Computed values

[DFT-r2SCAN] tetragonal Ba₂CaPbTi₄O₁₂ (I4mm) (remark: doubtful: it includes the strain energy of another functional's geometry): energy of mixing from BaPbTi2O6 and BaCaTi2O6 in the P4mm structure = 2.591 meV/atom